Simulation summary

Calculations on monoclinic niobium ditelluride (space group C2/m, no. 12) with r²SCAN+rVV10 yield a one-dimensional r.m.s. amplitude of vibration of niobium atoms at 0 K of 0.038 Å and a one-dimensional r.m.s. amplitude of vibration of tellurium atoms at 0 K of 0.037 Å.
With r2SCAN meta-GGA, we obtain for Bi2SiO5 (space group Cmc21) a one-dimensional r.m.s. amplitude of vibration of bismuth atoms at 0 K of 0.032 Å, a one-dimensional r.m.s. amplitude of vibration of silicon atoms at 0 K of 0.041 Å and a one-dimensional r.m.s. amplitude of vibration of oxygen atoms at 0 K of 0.061 Å.
Calculations on rhombohedral bismuth ferrite with r²SCAN+U yield a one-dimensional r.m.s. amplitude of vibration of bismuth atoms at 0 K of 0.033 Å, a one-dimensional r.m.s. amplitude of vibration of iron atoms at 0 K of 0.039 Å and a one-dimensional r.m.s. amplitude of vibration of oxygen atoms at 0 K of 0.058 Å.
With r2SCAN meta-GGA, we obtain for Cs₂KRh(CN)₆ (space group P2₁/c, no. 14) a one-dimensional r.m.s. amplitude of vibration of cesium atoms at 0 K of 0.058 Å, a one-dimensional r.m.s. amplitude of vibration of potassium atoms at 0 K of 0.066 Å, a one-dimensional r.m.s. amplitude of vibration of rhodium atoms at 0 K of 0.045 Å, a one-dimensional r.m.s. amplitude of vibration of carbon atoms at 0 K of 0.072 Å and a one-dimensional r.m.s. amplitude of vibration of nitrogen atoms at 0 K of 0.092 Å.
With r2SCAN meta-GGA, we obtain for LaPd₂Al₃ intermetallic (space group P6/mmm, no. 191) a one-dimensional r.m.s. amplitude of vibration of lanthanum atoms at 0 K of 0.035 Å, a one-dimensional r.m.s. amplitude of vibration of palladium atoms at 0 K of 0.040 Å and a one-dimensional r.m.s. amplitude of vibration of aluminum atoms at 0 K of 0.054 Å.
With r²SCAN+rVV10, we obtain for ordered Sn₀.₁₂₅Ge₀.₈₇₅Te (space group R3m, no. 160) a one-dimensional r.m.s. amplitude of vibration of tin atoms at 0 K of 0.043 Å, a one-dimensional r.m.s. amplitude of vibration of germanium atoms at 0 K of 0.050 Å and a one-dimensional r.m.s. amplitude of vibration of tellurium atoms at 0 K of 0.041 Å.
With r²SCAN+U, we obtain for V₂Si₂O₇ (space group Fd-3m, no. 227) a one-dimensional r.m.s. amplitude of vibration of vanadium atoms at 0 K of 0.043 Å, a one-dimensional r.m.s. amplitude of vibration of silicon atoms at 0 K of 0.037 Å and a one-dimensional r.m.s. amplitude of vibration of oxygen atoms at 0 K of 0.048 Å.
With r2SCAN meta-GGA, we obtain for ordered Hf₀.₅Zr₀.₅O₂ (space group I4₁/a, no. 88) a one-dimensional r.m.s. amplitude of vibration of hafnium atoms at 0 K of 0.029 Å, a one-dimensional r.m.s. amplitude of vibration of zirconium atoms at 0 K of 0.034 Å and a one-dimensional r.m.s. amplitude of vibration of oxygen atoms at 0 K of 0.055 Å.
With r²SCAN+rVV10, we obtain for RbLiCl2 (space group Cmcm) a one-dimensional r.m.s. amplitude of vibration of rubidium atoms at 0 K of 0.056 Å, a one-dimensional r.m.s. amplitude of vibration of lithium atoms at 0 K of 0.093 Å and a one-dimensional r.m.s. amplitude of vibration of chlorine atoms at 0 K of 0.068 Å.
With r2SCAN meta-GGA, we obtain for ZnF3 (space group R-3c) a one-dimensional r.m.s. amplitude of vibration of zinc atoms at 0 K of 0.040 Å and a one-dimensional r.m.s. amplitude of vibration of fluorine atoms at 0 K of 0.067 Å.
Calculations on NH₄In(C₂O₄)₂·2H₂O (space group P6₂22, no. 180) with r²SCAN+rVV10 yield a one-dimensional r.m.s. amplitude of vibration of nitrogen atoms at 0 K of 0.089 Å, a one-dimensional r.m.s. amplitude of vibration of hydrogen atoms at 0 K of 0.157 Å, a one-dimensional r.m.s. amplitude of vibration of indium atoms at 0 K of 0.039 Å, a one-dimensional r.m.s. amplitude of vibration of carbon atoms at 0 K of 0.058 Å and a one-dimensional r.m.s. amplitude of vibration of oxygen atoms at 0 K of 0.073 Å.
Calculations on BaCaCo2F8 (space group P-1) with r²SCAN+U yield a one-dimensional r.m.s. amplitude of vibration of barium atoms at 0 K of 0.041 Å, a one-dimensional r.m.s. amplitude of vibration of calcium atoms at 0 K of 0.049 Å, a one-dimensional r.m.s. amplitude of vibration of cobalt atoms at 0 K of 0.045 Å and a one-dimensional r.m.s. amplitude of vibration of fluorine atoms at 0 K of 0.067 Å.
Calculations on CuMn₂(PO₄)₂ (space group P-1, no. 2) with r²SCAN+U yield a one-dimensional r.m.s. amplitude of vibration of copper atoms at 0 K of 0.042 Å, a one-dimensional r.m.s. amplitude of vibration of manganese atoms at 0 K of 0.045 Å, a one-dimensional r.m.s. amplitude of vibration of phosphorus atoms at 0 K of 0.041 Å and a one-dimensional r.m.s. amplitude of vibration of oxygen atoms at 0 K of 0.058 Å.
Calculations on Na₂TeBr₆ (space group R-3, no. 148) with r²SCAN+rVV10 yield a one-dimensional r.m.s. amplitude of vibration of sodium atoms at 0 K of 0.079 Å, a one-dimensional r.m.s. amplitude of vibration of tellurium atoms at 0 K of 0.041 Å and a one-dimensional r.m.s. amplitude of vibration of bromine atoms at 0 K of 0.055 Å.
With r2SCAN meta-GGA, we obtain for niobium titanium phosphate (TiNb(PO₄)₃) (space group R3c, no. 161) a one-dimensional r.m.s. amplitude of vibration of titanium atoms at 0 K of 0.039 Å, a one-dimensional r.m.s. amplitude of vibration of niobium atoms at 0 K of 0.032 Å, a one-dimensional r.m.s. amplitude of vibration of phosphorus atoms at 0 K of 0.040 Å and a one-dimensional r.m.s. amplitude of vibration of oxygen atoms at 0 K of 0.063 Å.
Calculations on Rb4CaBr6 (space group R-3c) with r²SCAN+rVV10 yield a one-dimensional r.m.s. amplitude of vibration of rubidium atoms at 0 K of 0.058 Å, a one-dimensional r.m.s. amplitude of vibration of calcium atoms at 0 K of 0.054 Å and a one-dimensional r.m.s. amplitude of vibration of bromine atoms at 0 K of 0.055 Å.
With r2SCAN meta-GGA, we obtain for the lanthanum rhodium silicide LaRhSi₂ (space group Cmcm, no. 63) a one-dimensional r.m.s. amplitude of vibration of lanthanum atoms at 0 K of 0.034 Å, a one-dimensional r.m.s. amplitude of vibration of rhodium atoms at 0 K of 0.038 Å and a one-dimensional r.m.s. amplitude of vibration of silicon atoms at 0 K of 0.053 Å.
Calculations on SrSnSiO₅ (space group C2/c, no. 15) with r2SCAN meta-GGA yield a one-dimensional r.m.s. amplitude of vibration of strontium atoms at 0 K of 0.045 Å, a one-dimensional r.m.s. amplitude of vibration of tin atoms at 0 K of 0.030 Å, a one-dimensional r.m.s. amplitude of vibration of silicon atoms at 0 K of 0.040 Å and a one-dimensional r.m.s. amplitude of vibration of oxygen atoms at 0 K of 0.056 Å.
Calculations on Y₂SiCl₂ (space group P-3m1, no. 164) with r²SCAN+rVV10 yield a one-dimensional r.m.s. amplitude of vibration of yttrium atoms at 0 K of 0.040 Å, a one-dimensional r.m.s. amplitude of vibration of silicon atoms at 0 K of 0.050 Å and a one-dimensional r.m.s. amplitude of vibration of chlorine atoms at 0 K of 0.057 Å.
Calculations on GdRh3C (space group Pm-3m) with r2SCAN meta-GGA yield a one-dimensional r.m.s. amplitude of vibration of gadolinium atoms at 0 K of 0.032 Å, a one-dimensional r.m.s. amplitude of vibration of rhodium atoms at 0 K of 0.037 Å and a one-dimensional r.m.s. amplitude of vibration of carbon atoms at 0 K of 0.060 Å.
Calculations on SrBiF7 (space group P21/m) with r2SCAN meta-GGA yield a one-dimensional r.m.s. amplitude of vibration of strontium atoms at 0 K of 0.043 Å, a one-dimensional r.m.s. amplitude of vibration of bismuth atoms at 0 K of 0.030 Å and a one-dimensional r.m.s. amplitude of vibration of fluorine atoms at 0 K of 0.068 Å.
Calculations on Mg2SiO4 (space group Cmc21) with r2SCAN meta-GGA yield a one-dimensional r.m.s. amplitude of vibration of magnesium atoms at 0 K of 0.050 Å, a one-dimensional r.m.s. amplitude of vibration of silicon atoms at 0 K of 0.040 Å and a one-dimensional r.m.s. amplitude of vibration of oxygen atoms at 0 K of 0.049 Å.
Calculations on ordered CdSnSb₀.₅P₁.₅ (space group C2, no. 5) with r²SCAN+rVV10 yield a one-dimensional r.m.s. amplitude of vibration of cadmium atoms at 0 K of 0.046 Å, a one-dimensional r.m.s. amplitude of vibration of tin atoms at 0 K of 0.040 Å, a one-dimensional r.m.s. amplitude of vibration of antimony atoms at 0 K of 0.040 Å and a one-dimensional r.m.s. amplitude of vibration of phosphorus atoms at 0 K of 0.051 Å.
Calculations on the yttrium tin fluoride YSnF₇ (space group P2₁/c, no. 14) with r2SCAN meta-GGA yield a one-dimensional r.m.s. amplitude of vibration of yttrium atoms at 0 K of 0.035 Å, a one-dimensional r.m.s. amplitude of vibration of tin atoms at 0 K of 0.032 Å and a one-dimensional r.m.s. amplitude of vibration of fluorine atoms at 0 K of 0.066 Å.
With r2SCAN meta-GGA, we obtain for the barium copper zirconium sulfide Ba₂Cu₂ZrS₅ (space group C2/m, no. 12) a one-dimensional r.m.s. amplitude of vibration of barium atoms at 0 K of 0.041 Å, a one-dimensional r.m.s. amplitude of vibration of copper atoms at 0 K of 0.051 Å, a one-dimensional r.m.s. amplitude of vibration of zirconium atoms at 0 K of 0.041 Å and a one-dimensional r.m.s. amplitude of vibration of sulfur atoms at 0 K of 0.051 Å.
Calculations on Sr₂H₃I (space group P-3m1, no. 164) with r2SCAN meta-GGA yield a one-dimensional r.m.s. amplitude of vibration of strontium atoms at 0 K of 0.046 Å, a one-dimensional r.m.s. amplitude of vibration of hydrogen atoms at 0 K of 0.154 Å and a one-dimensional r.m.s. amplitude of vibration of iodine atoms at 0 K of 0.044 Å.
With r²SCAN+U, we obtain for MnAs2O6 (space group P-31m) a one-dimensional r.m.s. amplitude of vibration of manganese atoms at 0 K of 0.045 Å, a one-dimensional r.m.s. amplitude of vibration of arsenic atoms at 0 K of 0.032 Å and a one-dimensional r.m.s. amplitude of vibration of oxygen atoms at 0 K of 0.051 Å.
Calculations on LaMn3Ga4O12 (space group Im-3) with r²SCAN+U yield a one-dimensional r.m.s. amplitude of vibration of lanthanum atoms at 0 K of 0.031 Å, a one-dimensional r.m.s. amplitude of vibration of manganese atoms at 0 K of 0.041 Å, a one-dimensional r.m.s. amplitude of vibration of gallium atoms at 0 K of 0.035 Å and a one-dimensional r.m.s. amplitude of vibration of oxygen atoms at 0 K of 0.053 Å.
With r²SCAN+U, we obtain for SrVSi₂O₆ (space group C2/c, no. 15) a one-dimensional r.m.s. amplitude of vibration of strontium atoms at 0 K of 0.040 Å, a one-dimensional r.m.s. amplitude of vibration of vanadium atoms at 0 K of 0.039 Å, a one-dimensional r.m.s. amplitude of vibration of silicon atoms at 0 K of 0.040 Å and a one-dimensional r.m.s. amplitude of vibration of oxygen atoms at 0 K of 0.055 Å.
Calculations on the potassium nickel sulfide K₂Ni₃S₄ (space group Fddd, no. 70) with r2SCAN meta-GGA yield a one-dimensional r.m.s. amplitude of vibration of potassium atoms at 0 K of 0.068 Å, a one-dimensional r.m.s. amplitude of vibration of nickel atoms at 0 K of 0.046 Å and a one-dimensional r.m.s. amplitude of vibration of sulfur atoms at 0 K of 0.053 Å.
With r2SCAN meta-GGA, we obtain for double half-Heusler Ti₂Ni₂InSb a one-dimensional r.m.s. amplitude of vibration of titanium atoms at 0 K of 0.042 Å, a one-dimensional r.m.s. amplitude of vibration of nickel atoms at 0 K of 0.039 Å, a one-dimensional r.m.s. amplitude of vibration of indium atoms at 0 K of 0.034 Å and a one-dimensional r.m.s. amplitude of vibration of antimony atoms at 0 K of 0.032 Å.
With r²SCAN+rVV10, we obtain for Cs₂Ba₃Cu₂Sb₂S₁₀ (space group C2/m, no. 12) a one-dimensional r.m.s. amplitude of vibration of cesium atoms at 0 K of 0.046 Å, a one-dimensional r.m.s. amplitude of vibration of barium atoms at 0 K of 0.044 Å, a one-dimensional r.m.s. amplitude of vibration of copper atoms at 0 K of 0.055 Å, a one-dimensional r.m.s. amplitude of vibration of antimony atoms at 0 K of 0.041 Å and a one-dimensional r.m.s. amplitude of vibration of sulfur atoms at 0 K of 0.059 Å.